Relaxed structures from a DFT study of GeH4 adsorbed on fluorinated bixbyite Y2O3(111), with 3.1 bridging F per nm²

They can include metastable forms and reference structures, such as a clean host or a free molecule. Learned potentials proposed many of the starting structures, and made any amorphous part.

A slab (F12GeH4O66Y48), relaxed in r2SCAN+rVV10 with the first 43 atoms held:
131
Lattice="14.9658 0 0 -7.4829 12.9608 0 0 0 26" pbc="T T F"
F 4.047 0.017 5.001
F 12.923 3.493 5
F 5.474 9.456 5.006
F 0.049 6.609 5.212
F -1.782 9.61 5.212
F 1.732 9.696 5.212
O 3.622 6.319 5.573
O -3.82 6.661 5.574
O 0.197 12.935 5.573
O 10.936 0.109 5.799
O 9.258 3.16 5.781
O 2.113 3.43 5.799
O 5.593 3.358 5.781
O 7.597 6.435 5.781
O 9.4 9.412 5.8
Y -1.974 5.538 6.064
Y 3.67 8.479 6.064
Y -1.698 11.896 6.064
Y 3.773 2.04 6.223
Y 7.346 2.067 6.154
Y 11.31 2.242 6.223
Y 9.499 5.325 6.154
Y 5.602 5.561 6.154
Y 7.366 8.671 6.223
Y 0 8.637 6.348
Y 1.764 5.469 6.401
Y -3.626 8.694 6.401
Y 1.86 11.75 6.401
Y 0.272 2.369 6.498
Y -5.563 11.536 6.499
Y 5.291 12.004 6.497
O 1.866 0.789 6.745
O 13.347 1.215 6.743
O 7.237 10.947 6.746
O 5.519 0.789 7.097
O 11.52 4.381 7.097
O -0.263 4.499 7.071
O 5.409 7.783 7.095
O 3.713 10.479 7.072
O -3.451 10.934 7.072
O -1.658 7.551 7.281
O 1.77 7.746 7.28
O -0.112 10.617 7.281
O 7.582 2.317 8.299
O 5.7 5.232 8.298
O 9.165 5.404 8.299
O 11.041 1.947 8.46
O 3.651 2.421 8.46
O 7.756 8.584 8.46
O 2.037 5.147 8.616
O -4.042 8.619 8.616
O 2.004 12.148 8.617
O 0.25 2.142 8.719
O -5.749 11.668 8.72
O 5.499 12.101 8.719
Y 2.118 0.931 9.098
Y 13.098 1.363 9.097
Y 7.233 10.657 9.098
Y 5.636 1.333 9.188
Y 10.991 4.21 9.188
Y 5.821 7.41 9.187
Y 0.004 4.322 9.3
Y 7.483 4.318 9.346
Y -3.739 10.792 9.301
Y 3.735 10.8 9.3
Y 9.148 1.227 9.454
Y 3.973 4.421 9.454
Y 1.873 7.274 9.508
Y 9.327 7.305 9.454
Y -2.118 7.697 9.508
Y 0.244 10.942 9.508
O -0.245 6.489 9.877
O 1.983 9.5 9.877
O -1.738 9.924 9.878
O 4.03 0.01 9.997
O 12.94 3.481 9.996
O 5.478 9.462 9.996
O 7.213 0.06 10.171
O 11.305 6.213 10.17
O 3.93 6.68 10.17
O 5.792 3.222 10.374
O 9.277 3.401 10.374
O 7.379 6.33 10.373
O 13.192 0.878 11.33
O 1.65 1.093 11.331
O 7.607 10.981 11.331
O 9.562 0.856 11.543
O 0.274 4.144 11.527
O 3.445 4.247 11.543
O 9.441 7.849 11.543
O -4.028 10.646 11.528
O 3.753 11.122 11.528
O 1.629 7.427 11.832
O -1.863 7.832 11.832
O 0.235 10.654 11.833
Y -0.255 6.265 12.11
Y 2.181 9.602 12.109
Y -1.927 10.044 12.11
Y -1.757 3.163 12.203
Y 5.619 9.854 12.203
Y -3.863 12.896 12.204
Y 7.483 12.958 12.258
Y 3.648 6.392 12.401
Y -3.769 6.601 12.401
Y 0.12 12.92 12.402
Y 9.366 3.069 12.524
Y 5.46 3.312 12.524
Y 7.623 6.573 12.523
Y 11.306 0.153 12.552
Y 1.965 3.088 12.552
Y 9.177 9.711 12.552
O -2.099 5.206 12.812
O 4.021 8.535 12.812
O -1.922 12.171 12.812
O 7.367 2.193 12.888
O 9.381 5.279 12.888
O 5.7 5.48 12.888
O 3.808 1.962 13.061
O 11.36 2.313 13.06
O 7.28 8.678 13.061
F -0.054 2.031 13.402
F 5.748 11.895 13.402
F -5.696 11.988 13.402
F 1.992 5.169 13.607
F -4.002 8.645 13.608
F 2.007 12.102 13.609
H -0.402 7.258 14.608
H 1.401 8.977 14.608
H -0.989 9.678 14.606
Ge 0.003 8.638 15.119
H 0.002 8.639 16.634

A slab (F12GeH4O66Y48), relaxed in r2SCAN+rVV10 with the first 43 atoms held:
131
Lattice="14.9658 0 0 -7.4829 12.9608 0 0 0 26" pbc="T T F"
F 4.047 0.017 5.001
F 12.923 3.493 5
F 5.474 9.456 5.006
F 0.049 6.609 5.212
F -1.782 9.61 5.212
F 1.732 9.696 5.212
O 3.622 6.319 5.573
O -3.82 6.661 5.574
O 0.197 12.935 5.573
O 10.936 0.109 5.799
O 9.258 3.16 5.781
O 2.113 3.43 5.799
O 5.593 3.358 5.781
O 7.597 6.435 5.781
O 9.4 9.412 5.8
Y -1.974 5.538 6.064
Y 3.67 8.479 6.064
Y -1.698 11.896 6.064
Y 3.773 2.04 6.223
Y 7.346 2.067 6.154
Y 11.31 2.242 6.223
Y 9.499 5.325 6.154
Y 5.602 5.561 6.154
Y 7.366 8.671 6.223
Y 0 8.637 6.348
Y 1.764 5.469 6.401
Y -3.626 8.694 6.401
Y 1.86 11.75 6.401
Y 0.272 2.369 6.498
Y -5.563 11.536 6.499
Y 5.291 12.004 6.497
O 1.866 0.789 6.745
O 13.347 1.215 6.743
O 7.237 10.947 6.746
O 5.519 0.789 7.097
O 11.52 4.381 7.097
O -0.263 4.499 7.071
O 5.409 7.783 7.095
O 3.713 10.479 7.072
O -3.451 10.934 7.072
O -1.658 7.551 7.281
O 1.77 7.746 7.28
O -0.112 10.617 7.281
O 7.581 2.316 8.299
O 5.699 5.231 8.298
O 9.165 5.402 8.298
O 11.041 1.947 8.46
O 3.651 2.42 8.461
O 7.755 8.584 8.459
O 2.035 5.147 8.617
O -4.041 8.619 8.617
O 2.005 12.148 8.616
O 0.25 2.143 8.72
O -5.749 11.667 8.721
O 5.5 12.101 8.719
Y 2.117 0.931 9.098
Y 13.098 1.364 9.097
Y 7.233 10.657 9.098
Y 5.635 1.331 9.189
Y 10.991 4.21 9.187
Y 5.821 7.409 9.186
Y 0.002 4.323 9.302
Y 7.482 4.316 9.346
Y -3.741 10.79 9.303
Y 3.736 10.801 9.3
Y 9.149 1.228 9.453
Y 3.973 4.42 9.454
Y 1.873 7.272 9.506
Y 9.325 7.305 9.45
Y -2.119 7.698 9.511
Y 0.248 10.944 9.505
O -0.248 6.492 9.883
O 1.984 9.5 9.877
O -1.734 9.923 9.875
O 4.029 0.006 9.998
O 12.939 3.481 9.995
O 5.477 9.461 9.995
O 7.214 0.059 10.17
O 11.305 6.213 10.169
O 3.931 6.679 10.169
O 5.79 3.22 10.373
O 9.277 3.402 10.373
O 7.377 6.329 10.372
O 13.191 0.878 11.329
O 1.649 1.093 11.33
O 7.603 10.982 11.33
O 9.564 0.858 11.541
O 0.272 4.147 11.528
O 3.444 4.247 11.543
O 9.436 7.848 11.535
O -4.024 10.639 11.536
O 3.751 11.121 11.528
O 1.635 7.425 11.823
O 0.242 10.658 11.836
O -1.871 7.839 11.851
Y -0.253 6.269 12.117
Y 2.182 9.598 12.104
Y -1.913 10.055 12.105
Y -1.757 3.165 12.203
Y 5.617 9.854 12.203
Y -3.865 12.895 12.205
Y 7.481 12.958 12.258
Y 3.648 6.391 12.4
Y -3.778 6.597 12.402
Y 0.125 12.925 12.403
Y 1.962 3.088 12.55
Y 9.366 3.068 12.523
Y 5.458 3.31 12.523
Y 7.62 6.571 12.521
Y 11.307 0.154 12.552
Y 9.172 9.705 12.553
O -2.1 5.208 12.813
O 4.018 8.535 12.813
O -1.92 12.18 12.807
O 7.367 2.194 12.888
O 9.378 5.277 12.886
O 5.699 5.479 12.887
O 3.805 1.961 13.061
O 11.361 2.314 13.061
O 7.274 8.675 13.057
F -0.055 2.031 13.401
F 5.747 11.895 13.401
F -5.697 11.986 13.401
F 1.983 5.171 13.599
F -4.07 8.604 13.642
F 2.01 12.111 13.609
H 0.213 7.754 14.298
H -1.352 9.641 14.615
H -2.056 7.319 15.247
Ge -0.906 8.298 15.201
H -0.306 8.56 16.57
